DFT results

DFT (PBEsol) run on PtLiRbF6 (P312, no. 149) (remark: without LO-TO splitting) finished: maximum zone-center phonon frequency (no LO-TO splitting) = 582 cm⁻¹
MACE-MPA-0 (machine-learned potential) run on CuZn3Te4 (P-43m), +2% biaxial strain in the (110) plane, other dimensions held (remark: without LO-TO splitting) finished: maximum zone-center phonon frequency (no LO-TO splitting) = 152 cm⁻¹
r2SCAN meta-GGA run on Be3Hg2S4Se (R3m, no. 160) (remark: without LO-TO splitting) finished: maximum zone-center phonon frequency (no LO-TO splitting) = 625 cm⁻¹
r2SCAN meta-GGA run on CGe13 (I-4m2, no. 119) (remark: without LO-TO splitting) finished: maximum zone-center phonon frequency (no LO-TO splitting) = 471 cm⁻¹
SevenNet-l3i5 (machine-learned potential) run on MgMn2NAs (Cmcm) (remark: without LO-TO splitting) finished: maximum zone-center phonon frequency (no LO-TO splitting) = 941 cm⁻¹
SevenNet-l3i5 (machine-learned potential) run on Ag4LuLa3O4 (I4mm, no. 107) (remark: without LO-TO splitting) finished: maximum zone-center phonon frequency (no LO-TO splitting) = 536 cm⁻¹
DFT (PBEsol) run on ordered Mo1.5W1.5Pt (R32, no. 155) (remark: without LO-TO splitting) finished: maximum zone-center phonon frequency (no LO-TO splitting) = 266 cm⁻¹
PET-OMat-S (machine-learned potential) run on ZnCd2Mg2Te5 (R3m, no. 160) (remark: without LO-TO splitting) finished: maximum zone-center phonon frequency (no LO-TO splitting) = 267 cm⁻¹